{"formula": "AuSbSn", "sg": "F-43m", "xc": "WC", "remark": "doubtful", "density of states within about 0.2 eV of the Fermi level [states/eV per atom]": 0.346}
{"formula": "Pb2VO4", "sg": "I4/mmm", "xc": "r2SCAN meta-GGA", "density of states within about 0.2 eV of the Fermi level [states/eV per atom]": 0.228, "spin polarisation near the Fermi level [%]": 99.76, "largest spin moment on one atom [μB]": 0.916}
{"formula": "NdFe2Si2", "sg": "I4/mmm", "xc": "DFT (PBEsol)", "density of states within about 0.2 eV of the Fermi level [states/eV per atom]": 1.879, "spin polarisation near the Fermi level [%]": 70.28, "largest spin moment on one atom [μB]": 3.074}
{"formula": "La2CuZn", "sg": "Pmm2", "xc": "DFT (PBEsol)", "density of states within about 0.2 eV of the Fermi level [states/eV per atom]": 0.761, "mean Fermi velocity [10⁵ m/s]": 3.674, "shear modulus (Hill average) [GPa]": 23.54, "Young's modulus (Hill average) [GPa]": 60.76, "Drude plasma energy (mean over directions) [eV]": 3.962, "resistivity times mean free path, ρλ (mean over directions) [10⁻¹⁶ Ω m²]": 14.87}
{"formula": "V3N", "sg": "P6322", "case": "on the lattice of Fe3N", "xc": "r2SCAN meta-GGA", "density of states within about 0.2 eV of the Fermi level [states/eV per atom]": 1.098}
{"formula": "TiMoTaSe6", "sg": "P3m1", "xc": "HSE06 hybrid DFT", "density of states within about 0.2 eV of the Fermi level [states/eV per atom]": 0.352}
{"formula": "WReTe4", "sg": "R3m", "xc": "r2SCAN meta-GGA", "density of states within about 0.2 eV of the Fermi level [states/eV per atom]": 0.456}
{"formula": "Nb3CrC4", "sg": "Pm-3m", "xc": "WC", "density of states within about 0.2 eV of the Fermi level [states/eV per atom]": 0.335, "spin polarisation near the Fermi level [%]": -1.76, "largest spin moment on one atom [μB]": 2.200}
{"formula": "V3Ag4", "sg": "P6/mmm", "xc": "r2SCAN meta-GGA", "remark": "doubtful: the average over energy may be far from the value at the Fermi level itself, and can even change the other way", "density of states within about 0.2 eV of the Fermi level [states/eV per atom]": 0.662}
{"formula": "Hf4ZnSnO2", "sg": "P-6m2", "xc": "vdW-DF3-opt2", "density of states within about 0.2 eV of the Fermi level [states/eV per atom]": 0.573}
{"formula": "cubic niobium carbide", "case": "(110) plane strained biaxially by -1%", "xc": "DFT-LDA", "density of states within about 0.2 eV of the Fermi level [states/eV per atom]": 0.358, "mean Fermi velocity [10⁵ m/s]": 8.111, "Drude plasma energy (mean over directions) [eV]": 7.566, "resistivity times mean free path, ρλ (mean over directions) [10⁻¹⁶ Ω m²]": 7.085, "energy relative to the unstrained cell [meV/atom]": 4.586, "mean in-plane stress, positive in tension [GPa]": -6.697}
{"formula": "PdAl2", "sg": "Fm-3m", "case": "(001) plane strained biaxially by +1.2%", "xc": "optB88-vdW", "density of states within about 0.2 eV of the Fermi level [states/eV per atom]": 0.397, "mean Fermi velocity [10⁵ m/s]": 10.46, "energy relative to the unstrained cell [meV/atom]": 2.002, "mean in-plane stress, positive in tension [GPa]": 1.490}
{"formula": "MgRhCuGa", "sg": "F-43m", "case": "on the lattice of MgRhPdGa", "xc": "HSE12s", "density of states within about 0.2 eV of the Fermi level [states/eV per atom]": 0.351, "mean Fermi velocity [10⁵ m/s]": 9.263}
{"formula": "ZrTaAs2", "sg": "P-6m2", "xc": "DFT-LDA", "density of states within about 0.2 eV of the Fermi level [states/eV per atom]": 0.529}
{"formula": "Hf3Mn2In", "sg": "Cmmm", "xc": "r2SCAN meta-GGA", "remark": "doubtful: a missing or small moment may come from starting with too little spin, or none", "density of states within about 0.2 eV of the Fermi level [states/eV per atom]": 0.689}
{"formula": "Ta2V5", "sg": "I4/mmm", "xc": "r2SCAN meta-GGA", "density of states within about 0.2 eV of the Fermi level [states/eV per atom]": 1.477}
{"formula": "Pd3Se2", "sg": "R32", "case": "at 7.5 GPa", "xc": "HSEsol", "density of states within about 0.2 eV of the Fermi level [states/eV per atom]": 0.262}
{"formula": "TaNb2Mo5", "sg": "I4/mmm", "case": "-1% biaxial strain in the (001) plane", "xc": "rev-vdW-DF2", "density of states within about 0.2 eV of the Fermi level [states/eV per atom]": 0.542, "energy relative to the unstrained cell [meV/atom]": 4.596, "mean in-plane stress, positive in tension [GPa]": -4.588}
{"formula": "TiMo2Si2C5", "sg": "P3m1", "xc": "AM05", "density of states within about 0.2 eV of the Fermi level [states/eV per atom]": 0.361}
{"formula": "RuPd3", "sg": "Pm-3m", "xc": "DFT-LDA", "density of states within about 0.2 eV of the Fermi level [states/eV per atom]": 1.486, "mean Fermi velocity [10⁵ m/s]": 3.413, "shear modulus (Hill average) [GPa]": 103.9, "Young's modulus (Hill average) [GPa]": 275.0, "elastic constant C11 [GPa]": 346.8, "elastic constant C12 [GPa]": 216.1}
{"formula": "KS8", "sg": "I-4m2", "xc": "DFT-LDA", "density of states within about 0.2 eV of the Fermi level [states/eV per atom]": 0.366}
{"formula": "Ga3N2As", "sg": "I-4m2", "xc": "DFT (PBEsol)", "density of states within about 0.2 eV of the Fermi level [states/eV per atom]": 0.104, "Drude plasma energy (mean over directions) [eV]": 1.839, "Drude plasma energy (in the basal plane) [eV]": 2.035, "Drude plasma energy (along c) [eV]": 1.365, "resistivity times mean free path, ρλ (mean over directions) [10⁻¹⁶ Ω m²]": 63.32, "resistivity times mean free path, ρλ (in the basal plane) [10⁻¹⁶ Ω m²]": 47.99}
{"formula": "MgZr3", "sg": "I4/mmm", "xc": "r2SCAN+rVV10", "density of states within about 0.2 eV of the Fermi level [states/eV per atom]": 0.779, "mean Fermi velocity [10⁵ m/s]": 2.484}
{"formula": "RhCo2Sn", "sg": "P4/mmm", "xc": "optB88-vdW", "density of states within about 0.2 eV of the Fermi level [states/eV per atom]": 1.673, "mean Fermi velocity [10⁵ m/s]": 1.493, "spin polarisation near the Fermi level [%]": -71.74, "largest spin moment on one atom [μB]": 1.356}
{"formula": "LaHfP2", "sg": "R-3m", "xc": "DFT (PBEsol)", "density of states within about 0.2 eV of the Fermi level [states/eV per atom]": 0.367, "mean Fermi velocity [10⁵ m/s]": 6.485, "shear modulus (Hill average) [GPa]": 65.27, "Young's modulus (Hill average) [GPa]": 163.8, "elastic constant C11 [GPa]": 187.3, "elastic constant C12 [GPa]": 53.55}
{"formula": "MgNi2Ga", "sg": "P4/mmm", "xc": "r2SCAN meta-GGA", "density of states within about 0.2 eV of the Fermi level [states/eV per atom]": 0.564, "mean Fermi velocity [10⁵ m/s]": 4.587}
{"formula": "CaAuMnSi2", "sg": "I-4m2", "xc": "PBEsol+SOC", "density of states within about 0.2 eV of the Fermi level [states/eV per atom]": 0.527, "largest spin moment on one atom [μB]": 3.275, "largest orbital moment on one atom, in size [μB]": 0.017}
{"formula": "barium hexafluoroiridate(IV) (BaIrF6)", "sg": "R-3m", "case": "(11-20) plane strained biaxially by +1.5%", "xc": "DFT-LDA", "density of states within about 0.2 eV of the Fermi level [states/eV per atom]": 0.963, "spin polarisation near the Fermi level [%]": -92.44, "largest spin moment on one atom [μB]": 0.677}
{"formula": "Re3N", "sg": "P-6m2", "xc": "DFT (PBEsol)", "density of states within about 0.2 eV of the Fermi level [states/eV per atom]": 0.443, "mean Fermi velocity [10⁵ m/s]": 5.993}
{"formula": "YAuInAl4", "sg": "P4/mmm", "xc": "r2SCAN meta-GGA", "density of states within about 0.2 eV of the Fermi level [states/eV per atom]": 0.283}
{"formula": "TaNb3Se2", "sg": "P4mm", "case": "+1.5% biaxial strain in the (001) plane", "xc": "TPSS", "density of states within about 0.2 eV of the Fermi level [states/eV per atom]": 0.581}
{"formula": "CuO", "sg": "P42/mmc", "case": "-1.6% uniaxial strain along [100]", "xc": "r2SCAN meta-GGA", "density of states within about 0.2 eV of the Fermi level [states/eV per atom]": 0.559, "mean Fermi velocity [10⁵ m/s]": 2.927, "energy relative to the unstrained cell [meV/atom]": 1.511, "uniaxial stress, positive in tension [GPa]": -2.780}